Computed values

TiRu3Ga2 (P4/mmm) | DFT-r2SCAN | bare conduction-electron plasma energy Ep: 5.68 eV | lowest unscreened intraband plasma energy over electric-field directions: 5.07 eV | lowest plasmon energy ħω_pl: 19.41 eV | solar-weighted absorptance of an optically thick sample: 46 % | daylight transmittance of a 10 nm film: 22 % | bandwidth of hyperbolic dispersion: 0.00 eV